When one impact of a neutral 25 eV He atom on Si(100)-(2×1) with Br-saturated dimers (1 Br on each dimer Si) (polar angle 0°, aim 0.1 Å from highest Si, trajectory clearing Br at 2.1 Å above the top by 0.77 Å and Si at the top by 0.10 Å, T<sub>slab</sub> = 0 K, at F<sub>max</sub> on the projectile) is calculated with r²SCAN molecular dynamics (remark: the slab is thin for this impact; one trajectory, not a mean), the depth of the projectile (below the host's highest atom, negative above it) is -2.77 Å.

When gaseous NbCl4(OiPr)⁺ (doublet, cation of: tetrachloro(isopropoxo)niobium) is calculated with ωB97X-D3(BJ) (remark: the ion is at best metastable), the shortest Nb-Cl distance (center to ligand) is 2.230 Å, the longest Nb-Cl distance (center to ligand) is 2.421 Å, the Nb-O distance is 1.748 Å, the smallest Cl-Nb-Cl angle is 63 degrees, the largest Cl-Nb-Cl angle is 143 degrees and the smallest Cl-Nb-O angle is 105 degrees.

When the reaction Zr(CH3CH(CH2)CH3)I3* + H* → ZrI3* + CH3CH(CH3)CH3* on Al-terminated D023-ZrAl3(110) is calculated with rev-vdW-DF2, the Zr-C distance in the transition state (breaking bond) is 2.45 Å, the C-H distance in the transition state (forming bond) is 1.55 Å, the magnitude of the transition state's imaginary frequency (rigid slab) is 859 cm-1, the net Bader charge on the adsorbate in the transition state is -1.30 e and the zero-point correction to the forward barrier is -0.01 eV.

We ran optB88-vdW//rev-vdW-DF2 on the reaction SiHCl3* → SiHCl2* + Cl* on Si-terminated PtSi(011) (axes b < a < c) precovered with 3.8 CH3 per nm² (slab area 1.58 × 10⁻¹⁴ cm² per cell) (remark: the same calculation in rev-vdW-DF2 missed its lab check on clean surfaces' barriers; the saddle is mainly another motion than the bond's breaking; the clean surface's value is doubtful; it binds differently on the clean surface) and found that its energy of the transition state less that on the clean surface, both relative to the gas is -0.08 eV.

We ran one-shot HSE06 on r²SCAN+rVV10 orbitals and geometries on a free-standing HfO<sub>2</sub> slab (parent phase: polar orthorhombic Pca21, orientation: (011), cation layers: 8) (P ∥ c, 1 × (O → NH) per face, 37 Å² cell) (remark: not checked against measurements; the bare film is only metastable; it may have no barrier to the lower form; sensitive to the arrangement of H; only metastable) and found that its change in ionisation energy from the bare film (from the bulk band edge, mean of both faces) is -0.16 eV.

We ran r²SCAN with half a core hole on an O atom (neighbours Zn at 1.98 Å (which has 5 O), Zn at 2.02 Å (4 O), In at 2.11 Å (6 O), In at 2.40 Å (6 O)) in amorphous In-Zn oxide (In:Zn = 5:1) (defect-free, quenched sample 7, 1 eV broadening, energy scale calibrated to ZnO's measured peak) (remark: such values missed their lab check; a learned potential made the glass) and found that its onset of the O K-edge absorption (where the cross-section reaches 0.25 Mb) is 531.43 eV, its centroid of the O K-edge absorption (over 528 to 548 eV) is 538.49 eV, its peak energy of the O K-edge absorption (1st of 4 peaks) is 534.5 eV, its peak energy of the O K-edge absorption (2nd of 4 peaks) is 536.2 eV, its peak energy of the O K-edge absorption (3rd of 4 peaks) is 539.5 eV and its peak energy of the O K-edge absorption (4th of 4 peaks) is 544.0 eV.

We ran optB88-vdW on rev-vdW-DF2 geometries on an ordered monolayer of the carboxylic acid C12H25NO2 (R-COOH → RCOO* + ½ H2, R = 11-aminoundecyl) on bare Cu(100) substrate (remark: this kind of calculation missed its lab check) and found that its packing density with the lowest energy per molecule (out of 3.94, 4.51 and 5.26) is 5.26 molecules/nm².

When one impact of a neutral 50 eV Ar atom on a-SiO<sub>2</sub> with F (reconstructed) (incident at 30° from the normal, on a line that passes 1.22 Å from F at the top and 0.88 Å from O 3.1 Å below the top, slab at 0 K, at the moment of the greatest force on the projectile) is calculated with PBEsol on r²SCAN geometries (remark: not checked against measurements; one trajectory, not a mean; a learned potential made the glass), the potential energy (relative to the slab at rest and the projectile far away) is 20.54 eV.

We ran rev-vdW-DF2 on the rhodium (100) surface with adsorbed NO (slab area 1.16 × 10⁻¹⁴ cm² per cell) and found that its mean adsorption energy per adsorbate (negative if bound) (12.0 per nm²) is -2.50 eV and its mean adsorption energy per adsorbate (negative if bound) (13.8 per nm²) is -2.38 eV.

When an extra La atom in amorphous TiN (relaxed from the largest voids, mean over sites) is calculated with r²SCAN (remark: not checked against measurements; a learned potential made the glass; an estimate, as the glass settled further at some sites), the solution energy (against bulk La) is 0.73 eV.

When an O atom (bonded to 3 Ga; 3.60 Å from the defect) at interstitial H (charge -1; as a hydroxyl; nearest metals Ga at 2.3 Å, Ga at 2.5 Å, Ga at 2.7 Å, Ga at 2.8 Å and Ga at 3.0 Å) in Ga<sub>2</sub>O<sub>3</sub> (amorphous) is calculated with HSE06 on r²SCAN geometries (remark: such values missed their lab check; a learned potential made the glass; metals trap two of the electrons; includes a lasting rearrangement of the glass), the quadrupole coupling C_Q of ¹⁷O is 5.37 MHz.

When AlH<sub>3</sub>(N(CH<sub>3</sub>)<sub>3</sub>)* → AlH<sub>2</sub>(N(CH<sub>3</sub>)<sub>3</sub>)* + H* on Mo(110) precovered with 8.0 Cl per nm² (slab area 1.12 × 10⁻¹⁴ cm² per cell) is calculated with harmonic transition-state theory on rev-vdW-DF2 (remark: this method missed its lab check on clean surfaces' barriers; the layer rearranges into a higher form than its reference, and a lower one may exist; it may split as it lands; the barrier may be too high, as the path starts above the reactants' lowest state; the saddle has no imaginary mode on a rigid slab; may be too fast, as any rise to the separated fragments isn't counted), the log10 of the forward rate constant in s⁻¹ (200 °C) is 8.6, the log10 of the forward rate constant in s⁻¹ (300 °C) is 9.3 and the log10 of the forward rate constant in s⁻¹ (400 °C) is 9.8.

When Be on In's site next to a vacancy of P in zinc-blende InP [F-43m] (charge 0, Cs symmetry, local vibrational mode: the 4th highest of 9) is calculated with r²SCAN (remark: may lie within the host's longitudinal optical band), the harmonic wavenumber is 346 cm-1.

We ran r²SCAN+rVV10 with HSE06 band edges on interstitial Ti in 1T-HfS2 [P-3m1] (remark: a lower state may be missing; less sure for a partly filled d or f shell; a charge may not be stable) and found that its transition level above valence band (+3/+2) is 0.90 eV and its transition level below conduction band (+3/+2) is 0.95 eV.

We ran RPBE at r²SCAN's lattice on Si at the Y position (Si<sub>Y</sub>) in cubic Y<sub>2</sub>O<sub>3</sub> [Ia-3, No. 206] (charge +2, C1 but nearly C2 symmetry, local vibrational mode: the highest of 4, mainly a stretch of O-Si) (remark: its lab check passed, but had no case like this) and found that its harmonic wavenumber is 755 cm-1.

We ran HSE on Mg at the Al position (Mg<sub>Al</sub>) in θ-Al<sub>2</sub>O<sub>3</sub> (charge 0, spin 1/2, on the Al site with 6 O at a mean 1.93 Å, about C1 symmetry, nucleus: O with 2 Al at 1.72 to 1.73 Å and 1 Mg at 1.96 Å, 2.85 Å from the atom with the most spin) (remark: HSE06, which gave the structure, may spread the hole too far) and found that its net p spin on the atom (in its PAW sphere) is 0.030 electrons.

We ran RPBE//rev-vdW-DF2 on the deposition of NiSi(s) from Ni(PF<sub>3</sub>)<sub>4</sub>(g) and 1/2 Si<sub>2</sub>H<sub>6</sub>(g), releasing 4 PF<sub>3</sub>(g) and 3/2 H<sub>2</sub>(g) (remark: this method missed its lab check, putting depositions too far uphill) and found that its reaction free energy with each gas at 1 bar (200 °C) is -2.60 eV, its reaction free energy with each gas at 1 bar (300 °C) is -3.17 eV and its reaction free energy with each gas at 1 bar (400 °C) is -3.73 eV.

We ran r²SCAN on an In atom (bonded to 5 O; 3.31 Å from the defect) at interstitial H (charge +1; as a hydroxyl; nearest metals In at 2.3 Å, In at 2.6 Å, In at 2.7 Å, In at 2.9 Å and In at 3.3 Å) in amorphous InGaZnO_x (In/Ga/Zn molar ratio 3/1/1) (remark: such values missed their lab check, which had only other elements; a learned potential made the glass; includes a lasting rearrangement of the glass) and found that its quadrupole coupling C_Q of ¹¹⁵In is 329 MHz and its field-gradient asymmetry η is 0.24.

When antipolar orthorhombic (Pbca) ZrO<sub>2</sub> doped with 6.25 cat.% Ga, charge-compensated by oxygen vacancies on 1.56% of the O sites (film constrained in plane to the (001) net of the polar phase, biaxially strained by +2%, own lowest-energy orientation, alloy modeled by one Zr<sub>30</sub>Ga<sub>2</sub>O<sub>63</sub> SQS) is calculated with GGA-PBEsol (remark: not checked against measurements), the energy relative to the polar Pca21 film is 1.4 meV per formula unit.

We ran r²SCAN+rVV10 on a Cl atom (in Cl3Si; bonded to Si; one of 3 alike) of the adsorbed product of the step Ge-H* + SiCl4 → Ge-SiCl3* + HCl on 2×1-reconstructed Ge(100) slab with both atoms of every dimer singly H-terminated (0.78 nm⁻² coverage) (remark: the product may have lower forms) and found that its bond length Cl-Si is 2.06 Å and its height above the adsorbate-free surface's top heavy atom is 2.0 Å.

When Cu at the Al position (Cu<sub>Al</sub>) in Al<sub>2</sub>SbAs [P-4m2, No. 115] (alloy with an ordered atomic arrangement) is calculated with HSE (remark: this method missed its lab check), the highest stable charge is 0.00 e and the lowest stable charge is -2 e.

When the reaction Ga(CH3)3(g) → Ga(CH3)2* + CH3* (dissociative adsorption; Ga(CH3)2 goes to the N atom and CH3 to the In atom) at two bonded surface atoms (bare In and bare N) on clean (11-20) surface of InN (slab model with a 1.40 nm² lateral cell) is calculated with r²SCAN+rVV10, the zero-point correction to the activation barrier (from the adsorbed state) is -0.03 eV, the zero-point correction to the transition-state energy (relative to the separated reactants) is 0.02 eV, the zero-point correction to the adsorption energy before reaction is 0.05 eV and the zero-point correction to the reaction energy (from the separated reactants to the product) is 0.05 eV.

When the band of the Mo-O stretch of O bonded to Mo (one mode per cell) at the reacting site after the step MoO2Cl2 → MoO2Cl* + Cl* on bare (10-10) surface of wurtzite ZnO (computational cell 1.3 nm² in area) is calculated with GGA-PBEsol (remark: such values missed their lab check in r2SCAN+rVV10; the product may have lower forms), the harmonic wavenumber is 1022 cm-1.

When MgZnO<sub>2</sub>:Ce (space group Pmc2₁) with Ce substituting 6.25% of Mg, [Ce_Mg] = 1.3×10²¹ cm⁻³ (ordered-alloy model without spin-orbit coupling, periodic arrangement of neutral dopant atoms, undoped bulk r2SCAN cell dimensions) is calculated with HSE06 on r²SCAN geometries (remark: not checked against measurements), the dopant scattering potential for electrons (rms matrix element times cell volume, between states 0.74 Å⁻¹ apart and 1.26 eV from the band edge) is 38 eV Å³.

We ran binary-encounter-Bethe (BEB) theory on G0W0 levels//ωB97X-D3(BJ) on gaseous FeCp(CO) (name: carbonyl(cyclopentadienyl)iron) (remark: not checked against measurements) and found that its electron-impact ionization rate coefficient (Maxwellian electrons, kT = 2 eV) is 9.1e-16 m³/s, its electron-impact ionization rate coefficient (Maxwellian electrons, kT = 3 eV) is 5.4e-15 m³/s, its electron-impact ionization rate coefficient (Maxwellian electrons, kT = 5 eV) is 2.8e-14 m³/s and its electron-impact ionization rate coefficient (Maxwellian electrons, kT = 10 eV) is 1.3e-13 m³/s.

When Cr at the Ti position (Cr<sub>Ti</sub>) in rutile TiO<sub>2</sub> (charge 0, spin 1, about C2 symmetry, nucleus: Ti with 6 O at 1.85 to 2.09 Å, 3.55 Å from the atom with the most spin, mean of 2 alike) is calculated with DD-PBE0 on HSE06 geometries (remark: hardly checked against measurements for such a metal), the isotropic ⁴⁷Ti hyperfine coupling a is -0.87 MHz and the axial ⁴⁷Ti hyperfine coupling b (A∥ = a + 2b) is -0.26 MHz.

We ran HSE06 on r²SCAN geometries on InSb (F-43m) with Se replacing 6.25% of the Sb atoms (9.0×10²⁰ cm⁻³) (without spin-orbit coupling, r2SCAN+rVV10 cell size and shape kept as before doping, periodically spaced neutral dopants) (remark: not checked against measurements; the Fermi level is uncertain; the sampled k-points may miss some valleys) and found that its Fermi level above the conduction band edge is 1.198 eV.

When a pair made of Hf at the In position and a Ga vacancy (Hf<sub>In</sub>–V<sub>Ga</sub>) in InGaZnO<sub>4</sub> [P2/m, No. 10] (with an ordered cation distribution, In sublattice site surrounded by 6 O at 2.19 Å on average, net spin moment 2 μB when the charge is 0 and 1 μB when it is -1) is calculated with r²SCAN (remark: one charge is never the lowest (negative U); such values missed their lab check), the emission width at 0 K (electron capture at charge 0) is 0.35 eV.

We ran rev-vdW-DF2 on bond scission in SiHI<sub>2</sub>* yielding SiHI* + I* on Si-terminated TiSi(210) (axes chosen so that b < c < a) (remark: this method missed its lab check; a bond is so stretched that an adsorbate may be little more than its pieces; no saddle, as the path falls straight to the products) and found that its energy of the proposed path's top above the adsorbed reactant is 0.04 eV.

When gaseous Mo(NH2)2Cl3 is calculated with ωB97M-V//ωB97X-D3(BJ), the ground-state spin multiplicity is 2.

When a lone chromium adatom on monolayer WSe<sub>2</sub> is calculated with r²SCAN+rVV10, the distance to the nearest Se atom (at the easiest hop's saddle) is 2.69 Å, the height above the clean surface's outermost atom (at the easiest hop's saddle) is 2.12 Å, the Bader charge (at the easiest hop's saddle) is 0.38 e and the magnitude of its Hirshfeld spin moment (at the easiest hop's saddle) is 5.22 μB.

When an O atom (bonded to 2 In and 1 Ga at 1.81 to 2.12 Å) in amorphous InGaZnO_x (In/Ga/Zn molar ratio 1/2/1) (melt-quench model no. 7, without defects) is calculated with HSE06 on r²SCAN geometries (remark: such values missed their lab check; a learned potential made the glass), the quadrupole coupling C_Q of ¹⁷O is 5.36 MHz.